First-principles data

compound, symmetry, method, ⟨m_h*⟩ [m₀]
CdSb2S3Br2, C2/m, "r²SCAN+D4, averaged at 300 K", 2.34